Within mBEEF, the (001) facet of rock-salt YS (film 16.4 angstroms in thickness) is found to have a density of states within about 0.2 eV of the Fermi level of 0.396 states/eV per atom.

The (11-20) facet of BaAuSn (P6_3/mmc, #194) (film 9.4 angstroms in thickness) was studied in r²SCAN, where its surface energy equals 0.7 J/m2.